Computed values

Calculations on P63/mmc PdTe(0001) on P4/nmm ZrSiSe(001) with r²SCAN+rVV10 yield a work of separation per unit area of 0.26 J/m^2, a closest atomic contact across the interface of 2.42 Å and a ΔΦ (PdTe relative to ZrSiSe) of -0.01 eV.
With r²SCAN+rVV10, we obtain for the YSe(100) [Fm-3m]/BaWO4(001) [I4_1/a] interface (remark: this method failed a lab check: work of separation) a work of separation per unit area of 0.98 J/m^2.
With r²SCAN+rVV10 with HSE06 band edges, we obtain for the SrMnO3(111) [Pm-3m]/Ba3P2O8(0001) [R-3m] heterointerface a valence-band edge of SrMnO3 above that of Ba3P2O8 of 0.56 eV and a conduction-band edge of SrMnO3 above that of Ba3P2O8 of -4.55 eV.
With r²SCAN with HSE06 band edges, we obtain for PdAs2 on diamond(001) (remark: this method failed its lab check) an n-type Schottky barrier of 4.18 eV and a p-type Schottky barrier of 1.12 eV.
With r2SCAN, we obtain for Mn3Al on amorphous Al2O3 (remark: a learned potential made the glass; this method failed a lab check: effective work function on HfO₂) an effective workfunction Φ_eff of 3.901 eV.
With r²SCAN+rVV10, we obtain for Hf(0001) on Ti2N(110) (anti-rutile structure) an interface separation energy of 3.57 J/m^2, a work of adhesion W_ad (at most 2γ_metal) of 3.57 J/m^2, an equilibrium contact angle of 50 deg and a film–substrate separation of 1.75 Å.
Calculations on the V3Sb/InAlP2(001) metal-semiconductor junction with r²SCAN with HSE06 band edges (remark: this method failed its lab check) yield an n-type Schottky barrier of 0.98 eV and a p-type Schottky barrier of 1.25 eV.
Calculations on R-3m B13C2(01-12) on Pmmn Cu3Ge(001) with r²SCAN+rVV10 yield a work of separation per unit area of 2.82 J/m^2, a closest atomic contact across the interface of 1.98 Å and a ΔΦ (B13C2 relative to Cu3Ge) of 0.62 eV.
Calculations on the Cu(111) [Fm-3m]/Cr2AlC(0001) [P6_3/mmc] interface with r²SCAN+rVV10 yield a work of separation per unit area of 4.19 J/m^2, a closest atomic contact across the interface of 2.36 Å and a ΔΦ (Cu relative to Cr2AlC) of 0.26 eV.
With r²SCAN+rVV10, we obtain for the Sr3V2O8(0001) [R-3m]/PbTe(111) [Fm-3m] interface a work of separation per unit area of 0.55 J/m^2, a closest atomic contact across the interface of 2.40 Å and an interfacial dipole shift of -2.21 eV.
With r²SCAN with hybrid band edges, we obtain for the ML WS2–a-Al0.5Mg0.5O0.91N0.23 interface (remark: a learned potential made the glass; this method failed its lab check) a CBO (Al0.5Mg0.5O0.91N0.23 minus WS2) of 2.259 eV and a VBO (barrier for holes from WS2 into Al0.5Mg0.5O0.91N0.23) of 0.674 eV.
Calculations on a CoAl(110)/HfO2(110) (polar orthorhombic hafnia structure) stack with r²SCAN+rVV10 (remark: this method failed a lab check: a work of adhesion's change between two substrates) yield an interface separation energy of 1.95 J/m^2, a work of adhesion W_ad (at most 2γ_metal) of 1.95 J/m^2 and an equilibrium contact angle of 106 deg.